Computed values

r2SCAN+rVV10 run on SiO₂ glass with six Si atoms per OH group (represented by Si₃₆O₇₅H₆), reaction Si-O + H2S → Si-SH + H-O of one molecule with one Si-O bond, at the saddle point, site: 1.61 Å Si–O bond selected for low product energy, Si coordinated by 4 O, leaving O by 2 Si, angle to the bond 141° (remark: the glass is a bond-switching model) finished: imaginary normal-mode frequency with the remainder of the glass matrix immobilized = 859 1/cm, Si–O distance for the scissile bond (attacked to departing atom) = 1.91 Å, internuclear distance r between the attacked silicon and the sulfur of the attacking molecule = 2.35 Å, S–H distance (S from the molecule, H the transferred atom) = 1.53 Å, O(leaving)–H(transferred) distance = 1.31 Å
r2SCAN+rVV10 run on a-As₂Se₃, reaction As-As + HCl → As-Cl + H-As of one molecule with one As-As bond, at one 2.53 Å bond picked for a low product, with the attacked As bonded to 2 Se and 1 As, and the leaving As to 1 Se and 2 As at angles of 85° and 95° to the bond, at the transition state (remark: a learned potential made the glass) finished: imaginary normal-mode frequency with the remainder of the glass matrix immobilized = 897 1/cm, distance between the attacked and leaving As atoms = 3.03 Å, internuclear distance r between the attacked arsenic and the chlorine of the attacking molecule = 2.78 Å, Cl–H distance (Cl from the molecule, H the transferred atom) = 1.70 Å, As(leaving)–H(transferred) distance = 1.83 Å
r2SCAN+rVV10 run on amorphous hydrogenated silicon-rich nitride (SiN:H) with 13 atomic percent hydrogen (simulation cell Si₅₂N₅₆H₁₆), reaction Si-H + HCl → Si-Cl + H2 of one molecule with one Si-H bond, at one 1.49 Å bond picked as typical, with the attacked Si bonded to 1 H, 1 N and 2 Si, and the leaving H to 1 Si, at the transition state (remark: the glass is a bond-switching model) finished: imaginary normal-mode frequency with the remainder of the glass matrix immobilized = 269 1/cm, Si–H distance for the scissile bond (attacked to departing atom) = 1.81 Å, internuclear distance r between the attacked silicon and the chlorine of the attacking molecule = 2.87 Å, Cl–H distance (Cl from the molecule, H the transferred atom) = 2.07 Å, distance between the leaving H and the transferred H = 0.81 Å
r2SCAN+rVV10 run on a-Zr₂Al₂O₇, reaction Al-O + H2 → Al-H + H-O of one molecule with one Al-O bond, at one 1.81 Å bond picked for a low transition state, with the attacked Al bonded to 5 O, and the leaving O to 1 Al and 2 Zr at angles of 101° and 125° to the bond, at the transition state (remark: a learned potential made the glass; other bonds change too; the attacked bond doesn't fully break) finished: imaginary normal-mode frequency with the remainder of the glass matrix immobilized = 917 1/cm, Al–O distance for the scissile bond (attacked to departing atom) = 1.89 Å, Al(attacked)–H(attacking, from the molecule) distance = 2.13 Å, distance of the transferred hydrogen from the incoming molecule's attacking hydrogen = 1.09 Å, O(leaving)–H(transferred) distance = 1.18 Å
r2SCAN+rVV10 run on a-GeSe, reaction Ge-Ge + NH3 → Ge-NH2 + H-Ge of one molecule with one Ge-Ge bond, saddle point, typical Ge–Ge bond of 2.64 Å (attacked Ge: 2 Se, 1 Ge, leaving Ge: 2 Se, 2 Ge at 109°, 111°, 131° to the bond) (remark: a learned potential made the glass; other bonds change too) finished: imaginary normal-mode frequency with the remainder of the glass matrix immobilized = 531 1/cm, distance between the attacked and leaving Ge atoms = 3.23 Å, internuclear distance r between the attacked germanium and the nitrogen of the attacking molecule = 1.90 Å, N–H distance (N from the molecule, H the transferred atom) = 1.61 Å, Ge(leaving)–H(transferred) distance = 1.62 Å